When the reaction Si2H6(g) → Si2H5* + H* (dissociative adsorption) at two bonded surface atoms (bare Si and bare Si) on H-covered Si(110) surface, apart from the reacting sites (A = 1.25 nm² per surface cell) is calculated with HSE06-D3(BJ)//r²SCAN+rVV10 with a ωB97M-V cluster correction (remark: not checked against measurements), the energy of adsorption before reaction, with negative values for bound states is -0.57 eV and the reaction energy relative to the separated reactants is -2.46 eV.